When the band of the Si-O stretch of OH bonded to Hf and Si (mixed with the bend of OH bonded to Si; motion of the slab's own bonds; 2 modes per cell) at the reacting site after the step O-HfCl3* + H2 → O-HfHCl2* + HCl (earlier: HfCl4 binds at O-H and loses Cl as HCl) on Q³ α-cristobalite SiO₂(101) surface (4.9 SiOH nm⁻²) (in-plane cell area of 1.6 nm²) is calculated with r²SCAN+rVV10 (remark: the product may have lower forms), the mean internuclear distance r of the bonds taking part in the stretch is 1.675 Å and the bond-projected interatomic force constant in Cartesian coordinates is 18.5 eV/Å².